RPBE predicts that Al2O3 in R-3c (corundum-type structure, in shear on (0001) along [1-100], other stresses relaxed) has a true shear stress (at 1.4% shear strain) of 1.66 GPa, a true shear stress (at 3.5% shear strain) of 4.08 GPa, a true shear stress (at 7% shear strain) of 7.78 GPa, a true shear stress (at 10.5% shear strain) of 10.8 GPa, a true shear stress (at 14% shear strain) of 12.6 GPa and a true shear stress (at 16.3% shear strain) of 12.9 GPa.
RPBE predicts that an ordered alloy with Cd on 1 of 8 Al sites in AlN in P63mc (wurtzite structure, neutral Al7CdN8 cell of symmetry P3m1, in shear on (10-10) along [-12-10], other stresses relaxed) has a true shear stress (at 1.4% shear strain) of 1.11 GPa, a true shear stress (at 3.5% shear strain) of 2.81 GPa, a true shear stress (at 7% shear strain) of 5.66 GPa, a true shear stress (at 10.5% shear strain) of 8.39 GPa, a true shear stress (at 14% shear strain) of 10.8 GPa and a true shear stress (at 17.5% shear strain) of 12.8 GPa.
RPBE predicts that ZnO in P6_3mc (wurtzite structure, in shear on (11-22) along [11-2-3], other stresses relaxed) has a true shear stress (at 1.4% shear strain) of 0.66 GPa, a true shear stress (at 3.5% shear strain) of 1.63 GPa, a true shear stress (at 7% shear strain) of 3.19 GPa, a true shear stress (at 10.5% shear strain) of 4.60 GPa, a true shear stress (at 14% shear strain) of 5.74 GPa and a true shear stress (at 17.5% shear strain) of 6.33 GPa.
RPBE predicts that an ordered alloy formed by replacing 1 out of every 16 Si atoms with Se in Si in Fd-3m (neutral Si15Se cell of symmetry F-43m, in shear on (111) along [11-2], other stresses relaxed) has a true shear stress (at 42% shear strain) of 5.06 GPa.